First-principles data

* Cs₂CdSnO₄ (I4̄): r2SCAN meta-GGA formation energy per atom -1.6 eV/atom
* Zr₆IrZn₅ (Cmmm): r2SCAN meta-GGA formation energy per atom -0.4 eV/atom
* Y₅In (Amm2): r2SCAN meta-GGA formation energy per atom -0.2 eV/atom
* C₆H₁₄Cl₄N₄ (Pnnm): r²SCAN+rVV10 formation energy per atom -0.4 eV/atom